First-principles data

At the RPBE on r²SCAN geometries level, one impact of a neutral 50 eV Ar atom on hydroxylated monoclinic HfO2(-111), with 2.3 terminal OH and 2.3 bridging OH per nm² (incident along the normal, aimed at a point 0.1 Å from the highest Hf atom, on a line that passes 1.78 Å from O 0.7 Å below the top and 0.10 Å from Hf 1.7 Å below the top, slab at 0 K, at the moment of the greatest force on the projectile) (remark: not checked against measurements; the pseudopotentials make the closest collision's repulsion too high; one trajectory, not a mean) shows a potential energy (relative to the slab at rest and the projectile far away) of 41.57 eV.
At the RPBE on r²SCAN geometries level, one impact of a neutral 25 eV H atom on free-standing SLG (θ = 0°, trajectory passing 1.10 Å from one outermost C and 1.11 Å from a second outermost C, substrate at 0 K, snapshot at the projectile's peak force) (remark: not checked against measurements; one trajectory, not a mean) shows a potential energy (relative to the slab at rest and the projectile far away) of 3.08 eV.
At the r2SCAN meta-GGA level, one impact of a neutral 50 eV Ar atom on reconstructed amorphous Al₂O₃ with F (incidence along the surface normal, lateral distance 0.41 Å to the Al atom 1.6 Å below the top and 1.94 Å to the O atom 0.8 Å below the top, slab temperature 0 K, at peak projectile force) (remark: not checked against measurements; one trajectory, not a mean; a learned potential made the glass) shows a potential energy (relative to the slab at rest and the projectile far away) of 25.43 eV.
According to r²SCAN+rVV10 on r²SCAN geometries, one impact of a neutral 5 eV Cl atom on (2×1)-reconstructed silicon (100) surface with one chlorine atom bonded to each dimer atom (θ_i = 0°, b = 1.91 Å from Si at −1.2 Å and 0.14 Å from Si at −2.5 Å relative to the top, T_slab = 0 K, at max force on the projectile) (remark: not checked against measurements; one trajectory, not a mean) has a potential energy (relative to the slab at rest and the projectile far away) of 2.16 eV.
According to RPBE on r²SCAN geometries, one impact of a neutral 50 eV Ar atom on monolayer MoS₂ (incidence angle 75° from the surface normal, impact parameters 1.74 and 1.81 Å to two top-layer S atoms, slab at 0 K, at peak force on the projectile) (remark: not checked against measurements; one trajectory, not a mean) has a potential energy (relative to the slab at rest and the projectile far away) of 4.32 eV.
At the r²SCAN+rVV10 on r²SCAN geometries level, one impact of a neutral 50 eV Ar atom on (0001) surface of α-quartz SiO₂ with 9.7 geminal silanols per nm², after 6.3 OH/nm² have been substituted by F (incident along the normal, aimed at a point 0.1 Å from the highest Si atom, on a line that passes 1.10 Å from F 0.1 Å above the top and 1.50 Å from O 0.4 Å below the top, slab at 0 K, at the moment of the greatest force on the projectile) (remark: not checked against measurements; one trajectory, not a mean) shows a potential energy (relative to the slab at rest and the projectile far away) of 18.52 eV.
At the PBEsol on r²SCAN geometries level, one impact of a neutral 35 eV Ar atom on GaN(0001) partially Cl-terminated, 3 Cl to every 4 top-layer Ga (incidence 0° from the normal, target 0.1 Å from the outermost atom, Cl, straight path 0.13 Å from Cl elevated 2.1 Å above the top and 0.40 Å from Ga at the top, T_slab = 0 K, at the projectile's maximum-force instant) (remark: not checked against measurements; one trajectory, not a mean) shows a potential energy (relative to the slab at rest and the projectile far away) of 17.56 eV.
According to r²SCAN+rVV10 on r²SCAN geometries, one impact of a neutral 50 eV Ar atom on TiN(100) surface without adsorbates (incident along the normal, aimed at a point 0.1 Å from the highest Ti atom, on a line that passes 0.10 Å from Ti 0.2 Å below the top and 0.10 Å from N 2.2 Å below the top, slab at 0 K, at the moment of the greatest force on the projectile) (remark: not checked against measurements; one trajectory, not a mean) has a potential energy (relative to the slab at rest and the projectile far away) of 30.18 eV.
At the RPBE on r²SCAN geometries level, one impact of a neutral 25 eV Kr atom on free monolayer of h-BN (incident along the normal, on a line that passes 0.71 Å from B at the top and 0.73 Å from N at the top, slab at 0 K, at the moment of the greatest force on the projectile) (remark: not checked against measurements; one trajectory, not a mean) shows a potential energy (relative to the slab at rest and the projectile far away) of 9.34 eV.
At the PBEsol on r²SCAN geometries level, one impact of a neutral 15 eV Ar atom on Si₀.₅Ge₀.₅(100)-2×1 passivated with one chlorine atom per dimer atom (0° incidence, line of flight 0.53 Å from Cl located 2.0 Å above the top and 1.22 Å from Ge located at the top, surface temperature 0 K, at the frame of greatest force on the projectile) (remark: not checked against measurements; one trajectory, not a mean) shows a potential energy (relative to the slab at rest and the projectile far away) of 7.05 eV.
According to RPBE on r²SCAN geometries, one impact of a neutral 15 eV Ar atom on (2×1)-O phase on Mo(110), with half a monolayer of O in threefold hollow sites (incident along the normal, on a line that passes 0.97 Å from Mo 0.1 Å below the top and 1.70 Å from Mo at the top, slab at 0 K, at the moment of the greatest force on the projectile) (remark: not checked against measurements; one trajectory, not a mean) has a potential energy (relative to the slab at rest and the projectile far away) of 10.62 eV.
At the r²SCAN+rVV10 on r²SCAN geometries level, one impact of a neutral 35 eV Ar atom on reconstructed β-Si₃N₄(0001) without any termination (incident along the normal, aimed at a point 0.1 Å from the highest Si atom, on a line that passes 0.10 Å from Si 0.6 Å below the top and 1.66 Å from N at the top, slab at 0 K, at the moment of the greatest force on the projectile) (remark: not checked against measurements; one trajectory, not a mean) shows a potential energy (relative to the slab at rest and the projectile far away) of 19.45 eV.